Calculated properties

- vacancy-compensated Be-doped Pca2₁ Hf0.5Zr0.5O2, Be on 3.12% of cation sites and vacancies on 1.56% of O sites, (111) layer biaxially strained by 0%, one Zr16Hf15BeO63 quasirandom cell, no configurational averaging: r²SCAN (remark: not checked against measurements) unit-cell dimension a 5.261 Å, unit-cell parameter b 5.056 Å, c-axis lattice constant 5.091 Å
- one manganese atom on an unsupported 1H-WS2 monolayer with two neighbouring sulfur vacancies on the upper side: HSE06+rVV10 on r2SCAN+rVV10 geometries (remark: the same calculation in r2SCAN+rVV10 missed its lab check) E_ads at the most favorable site, referenced to the isolated atom, positive for binding 2.91 eV, penetration transition-state energy vs. free atom 2.01 eV, energy of the lowest-energy site referenced to the adatom on the pristine sheet -2.58 eV, transition-state energy of through-layer migration, adatom on the pristine layer as reference 2.34 eV